{"formula": "Nb3V2Zn", "sg": "Cmmm", "xc": "PET-OMAD-S (machine-learned potential)", "formation enthalpy [eV per atom]": 0.03}
{"formula": "Ti2WC2", "sg": "R3m", "xc": "optB88-vdW", "formation enthalpy [eV per atom]": -0.75}
{"formula": "HfZr3F8", "sg": "R3m", "xc": "DFT-LDA", "remark": "doubtful: it includes the strain energy of another functional's geometry", "formation enthalpy [eV per atom]": -3.07}
{"formula": "Ta8CuRuRh2", "sg": "I4/mmm", "xc": "SOGGA11", "formation enthalpy [eV per atom]": -0.18}
{"formula": "NbCu4", "sg": "I4/m", "xc": "r2SCAN meta-GGA", "formation enthalpy [eV per atom]": 0.12}
{"formula": "Pb6ZnSTe6", "sg": "R3m", "xc": "HSE06 hybrid DFT", "formation enthalpy [eV per atom]": -0.43}
{"formula": "As2OSeS", "sg": "P1", "xc": "HSE06+D3(BJ)", "formation enthalpy [eV per atom]": -0.46}
{"formula": "NaNCO", "sg": "Cmcm", "xc": "r2SCAN+D4", "formation enthalpy [eV per atom]": -0.27}
{"formula": "ordered Mg0.5Zn1.5Pd", "sg": "P6/mmm", "xc": "vdW-DF-C09", "formation enthalpy [eV per atom]": -0.41}
{"formula": "TiTaIr2", "sg": "Pm", "xc": "HSE06 hybrid DFT", "formation enthalpy [eV per atom]": -0.88}
{"formula": "Nb4InZnC2", "sg": "P-6m2", "xc": "WC", "remark": "doubtful: it includes the strain energy of another functional's geometry", "formation enthalpy [eV per atom]": -0.47}
{"formula": "TiTaSi2", "sg": "P2/m", "xc": "DFT-LDA", "remark": "doubtful: it includes the strain energy of another functional's geometry", "formation enthalpy [eV per atom]": -0.27}
{"formula": "MgPb4Se3S2", "sg": "Immm", "xc": "DFT-LDA", "remark": "doubtful: it includes the strain energy of another functional's geometry", "formation enthalpy [eV per atom]": -0.68}
{"formula": "CaLaCd2Si2", "sg": "Imm2", "xc": "DFT (PBEsol)", "formation enthalpy [eV per atom]": -0.43}
{"formula": "SrYZn", "sg": "I4/mmm", "xc": "HSE06 hybrid DFT", "formation enthalpy [eV per atom]": -0.10}
{"formula": "Pb3GeSi10", "sg": "R3m", "xc": "HSE06 hybrid DFT", "remark": "doubtful: it includes the strain energy of another functional's geometry", "formation enthalpy [eV per atom]": 0.27}